compound	system	method	remark	result
β-Si3N4(0001) with 6.0 OH and 6.0 NH per nm²	etch step (*N)2(*NH)SiF + HF(g) + NH3(g) → (*N)(*NH)SiF2 + *NH + NH3(g) (HF breaking the Si-N back bond (to *N), with NH3 as the proton's relay), 1.50 nm² cell	transition-state theory on RPBE//r2SCAN+rVV10	r2SCAN+rVV10 missed its lab check on barriers; a proton is already shared or passed in the adsorbed state; the products lie above the transition state; the surface is metastable, as it has a lower form	log₁₀[k(25 °C)/s⁻¹] for reaction from the adsorbed complex -8.7; log₁₀[k(250 °C)/s⁻¹] for reaction from the adsorbed complex 0.8; log₁₀[k(600 °C)/s⁻¹] for reaction from the adsorbed complex 5.9
hydroxylated α-Al2O3(0001), with 15.3 bridging OH per nm²	reaction O-H* + Al2Cl6 → O-Al2Cl5* + HCl (first ligand exchange), 1.37 nm² cell	transition-state theory on r2SCAN+rVV10	this method missed its lab check on barriers; a barrierless path may exist; a higher saddle may lie on the way	log10(kf/s⁻¹) at 100 °C starting from the adsorbed pre-reaction complex -1.2; log10(kf/s⁻¹) at 200 °C starting from the adsorbed pre-reaction complex 1.9; log10(kf/s⁻¹) at 300 °C starting from the adsorbed pre-reaction complex 3.9; log10(kf/s⁻¹) at 400 °C starting from the adsorbed pre-reaction complex 5.3
otherwise H-terminated Ge(001)-(2×1)	reaction SiCl3* + H* → SiCl2* + HCl(g) (elimination from an adsorbed fragment; the group's Cl leaves with the other site's H, and its Si atom bonds to that site) at the two atoms of one dimer (Ge-SiCl3 and Ge-H), lateral cell area of 2.56 nm²	transition-state theory on ωB97M-V//r2SCAN+rVV10	not checked against measurements	log k (base 10, s⁻¹), 300 °C -13.0; log k (base 10, s⁻¹), 400 °C -9.0; log k (base 10, s⁻¹), 500 °C -6.0
SiO2(101) (α-cristobalite, 4.9 single silanols/nm²)	reaction O-SiH2(NEt2)* + NH2 → O-SiH2(NEtCHMe)* + NH3 (hydrogen abstraction by a radical; following O-H* + SiH2(NEt2)2 → O-SiH2(NEt2)* + HNEt2; the grafted Si is bonded to one O of the surface), lateral cell size 1.63 nm²	transition-state theory on HSE06-D3(BJ)//r2SCAN+rVV10	not checked against measurements; depends by tenths of an eV on whether the radical is hydrogen-bonded; depends on whether the radical takes a hydrogen bond	log10(kf/s⁻¹) at 300 °C starting from the adsorbed pre-reaction complex 10.6; log10(kf/s⁻¹) at 400 °C starting from the adsorbed pre-reaction complex 11.0